DFT results

r²SCAN+rVV10 gives tetragonal BaRh$_{2}$Sb$_{2}$ (I4/mmm) an atomic volume of 24 Å³ per atom. r2SCAN predicts that the (11-1) surface plane of monoclinic K$_{2}$BeO$_{2}$ (P2$_{1}$/c) has a surface energy γ of 0.4 J m⁻². HSE06 predicts that BaLuInO4 (Pnma, No. 62) has a computed smallest direct gap of 4.34 eV. r2SCAN gives Th3CuAl5 (P-62m) a total magnetic moment per atom of 0.0 μB/atom. PBEsol predicts that cubic CaLu$_{2}$O$_{4}$ (Fd-3m) has a total magnetic moment per atom of 0.0 μB/atom. r2SCAN gives TbCo2In (Pmma, No. 51) a calculated density of 8.95 g/cm^3, a formation energy with respect to competing phases of 15 meV atom⁻¹ and a DOS at E$_{F}$ of 0.56 per eV per atom. r²SCAN+rVV10 predicts that the (100) surface plane of tetragonal Au$_{2}$InGa$_{2}$Sn (P-4m2) has a work function φ of 4.5 eV. r²SCAN+rVV10 gives triclinic Be$_{3}$Ga$_{7}$AlI$_{16}$ (P1) a highest hole effective mass in any crystal direction of 12.98 m0, a splitting between the top two valence bands at the VBM of 0.21 eV, a minimum energy separation to the next conduction band for states near the CBM of 0.04 eV, a smallest energy separation to the next band among states near the valence band maximum of 0.13 eV, an energy separation between the CBM and the opposite-spin conduction band edge of 0.00 eV and a splitting between the spin-up and spin-down valence band maxima of 0.00 eV. Our DFT code (r²SCAN) gives beryllium-doped GaAs with a dopant concentration of 10^19.5 cm⁻³, grown at 900 °C and anion share 1 a log10 p (cm^-3) of 19.49, a base-10 logarithm of the compensating charge per cubic centimeter of 17.58 and a μ − μ$_{sat}$ of -0.345 eV. r2SCAN gives orthorhombic Ag$_{2}$Si$_{2}$O$_{5}$ (Ccc2) a calculated density of 4.48 g/cm^3, a formation energy with respect to competing phases of 68 meV atom⁻¹ and a cohesive energy per atom of 5.25 eV atom⁻¹. r2SCAN gives Bi2ThO5 (R-3m) a calculated density of 10.03 g/cm^3, a formation energy with respect to competing phases of 83 meV atom⁻¹ and a cohesive energy per atom of 5.38 eV atom⁻¹. r²SCAN+rVV10 gives Bi2PoO4Cl2 (I4/mmm) a computed electronic band gap of 2.6 eV. r2SCAN gives Zr3Ga9H (Cm) a calculated density of 7.11 g/cm^3, a cohesive energy per atom of 3.81 eV atom⁻¹ and a DOS at E$_{F}$ of 0.443 per eV per atom. r²SCANh predicts that ZrIrCuSn (F-43m) has a formation enthalpy of -0.6 eV atom⁻¹. PBEsol predicts that the calcium overlayer separated from the (110) surface of InP by 3 planes of MgS has an ideal work of adhesion of 1.20 J m⁻². VASP (PBEsol) predicts that phosphorus-doped ZnTe with a dopant concentration of 10^16.6 cm⁻³, grown at 700 °C and anion share 0.3 (remark: an upper limit) has a base-10 logarithm of the compensating charge per cubic centimeter of 12.